1. Mg3Zn2O5 in R-3m, neutral Mg vacancy (site 2 of 2), 40-atom cell: DFT-PBEsol net spin moment of the cell 1.97 μB, largest spin moment on one atom 0.221 μB
2. potassium tetrachloropalladate(II) in P4/mmm, neutral Pd vacancy (VPd), biaxially strained by +0.75% in the (001) plane, cell of 28 atoms: DFT-r2SCAN net spin moment of the cell 2 μB, largest spin moment on one atom 0.229 μB
3. ordered Mg0.5Hg0.5Se in R3m, As replacing Se (AsSe) (next to 1 Hg and 3 Mg), doped with 25% arsenic: BLYP (remark: doubtful) net spin moment of the cell 0.076 μB, largest spin moment on one atom 0.056 μB
4. Ge3SiO8 in C2/m, neutral Ge vacancy (site 2 of 2), 36-atom cell: SCAN net spin moment of the cell 3.998 μB, largest spin moment on one atom 0.566 μB
5. MgZn2In2O6 in R3m, N substituting for O (next to 1 In and 3 Zn), 5.56% N: DFT-PBEsol net spin moment of the cell 1 μB, largest spin moment on one atom 0.246 μB
6. ordered BaZr0.5Ti0.5O3 in Fm-3m, neutral Ba vacancy (VBa), 40-atom supercell: WC (remark: doubtful: the moment doesn't fit the electron count, so bands are partly filled on this k-mesh) net spin moment of the cell 0.553 μB, largest spin moment on one atom 0.027 μB
7. α-lithium nitride, neutral Li vacancy (VLi) (2-fold site), 32-atom supercell: DFT-HSE06 (remark: doubtful) net spin moment of the cell 1 μB
8. W2MoS6, neutral W antisite on the S site (WS) (next to 3 W) in a sheet, 27-atom supercell: DFT (LDA) net spin moment of the cell 2 μB, largest spin moment on one atom 0.904 μB
9. rutile MgF2 in P42/mnm, neutral Mg vacancy, under +1.5% of biaxial strain in the (001) plane, 24-atom cell: DFT-PBE net spin moment of the cell 2 μB, largest spin moment on one atom 0.350 μB
10. LiVF3 in R3c, Ti replacing vanadium (Ti_V), doped with 25% titanium: PBEsol+U net spin moment of the cell 11 μB, largest spin moment on one atom 2.754 μB
11. ZrSiC2 in P6_3mc, Ta replacing Zr (TaZr), 1 out of 8: DFT-PBE (remark: doubtful) net spin moment of the cell 0.162 μB, largest spin moment on one atom 0.023 μB
12. Mg2SnSiN4 in I-4, Ga substituting for Sn, 1 in 4: DFT-PBE net spin moment of the cell 0.935 μB, largest spin moment on one atom 0.072 μB